Calculations on a neutral gallium vacancy (VGa) (site 2 of 4) in triclinic Ga8Sr3 in P-1 (44-atom cell) with r2SCAN meta-GGA yield a mean outward shift of the defect site's first shell of neighbours of 0.060 Å and a largest shift of a host atom of 0.103 Å. Calculations on neutral magnesium on the lanthanum site (MgLa) in cubic La3MgO in Pm-3m (40-atom cell) with DFT (PBEsol) yield a density of states within about 0.4 eV of the Fermi level of 0.861 states/eV per atom. With DFT-LDA, we obtain for antimony at the lead position (SbPb) in triclinic Pb2Tl2Se3 in P-1 (1 in 8) (remark: doubtful: it includes the strain energy of another functional's geometry) a substitution energy of 0.87 eV. With HSE03+SOC, we obtain for the tetragonal InHfSc2(110) surface in P4/mmm (4.6 Å film) a density of states within about 0.2 eV of the Fermi level of 0.827 states/eV per atom. Calculations on the L12 Cu3Pd(311) surface (6.6 Å film) with DFT (PBEsol) yield a theoretical band gap of 0.00 eV. Experiment gives bulk Cu3Pd (Fm-3m) a band gap of 0 eV (a metal, no gap). Calculations on molybdenum at the aluminum position (MoAl) in B2 AlRh (1 in 16) with HSE06 hybrid DFT (remark: doubtful) yield a net spin moment of the cell of 2.624 μB. With PET-OMat-S (machine-learned potential), we obtain for monoclinic Bi3In3Ni4 in Pm a bulk modulus of 69 GPa. With DFT-LDA, we obtain for the monoclinic MoAs2(010) surface in C2/m (8.2 Å film) (remark: doubtful: it includes the strain energy of another functional's geometry) a surface energy of 1.77 J/m2. With HSE06 hybrid DFT, we obtain for LuBiO3 in Pnma a theoretical widest gap near the Fermi level of 4.003 eV and a theoretical gap between filled and empty levels of 4.003 eV. Calculations on the tetragonal Ba2Se3(110) surface in I41md (8.6 Å film) with HSE06 hybrid DFT yield a mean distance to the nearest neighbour of 2.843 Å, a distance between the film's outermost nuclei of 8.738 Å and a shortest distance between two atoms of 2.378 Å. Calculations on germanium at the antimony position (GeSb) (site 4 of 6) in a sheet of Sb2SSeTe (1 in 18) with DFT (PBEsol) yield a substitution energy of 0.43 eV. With DFT (PBEsol), we obtain for the (100) surface of CaPdCuGa2 in I-4m2 (8.5 Å film) a surface energy of 1.07 J/m2.